- LaIrGe in P-6m2: r2SCAN ρ 9.88 g/cm³, E_hull (compound itself excluded from the hull) 74 meV atom⁻¹, cohesive energy of the solid 5.85 eV/atom, density of states at the Fermi level 0.93 per eV per atom
- Rb2MgSiO4 in I-4: LDA calculated energy gap 4.13 eV